rev-vdW-DF2 with HSE06 band edges run on alpha-GaN, interstitial tungsten (W_i), with the pure elements as reservoirs (remark: a lower state may be missing; not checked against measurements) finished: E_form (EF at midgap) = 8.53 eV, ground-state defect charge for EF − EV = Eg/2 = 2 e
rev-vdW-DF2 with HSE06 band edges run on O2Zr (Pca2_1), carbon at the oxygen position (C_O), on the 4a site with 3 Zr + 1 O neighbours at a mean 2.23 Å, with the pure elements as reservoirs (remark: not checked against measurements) finished: E_form (EF at midgap) = 8.42 eV, ground-state defect charge for EF − EV = Eg/2 = 2 e